{"compound": "FeCoPt2", "space_group": "R-3m", "method": "r2SCAN+rVV10", "crystallographic density D_x [g/cm³]": 15.51, "E_compound − E_competing phases [meV per atom]": 175, "cohesive energy E_c [eV/atom]": 5.65, "density of states at the Fermi level [per eV per atom]": 0.87}
{"compound": "MgAl2Ge2N4", "space_group": "P-3m1", "method": "r2SCAN+rVV10", "crystallographic density D_x [g/cm³]": 4.23, "cohesive energy E_c [eV/atom]": 4.86}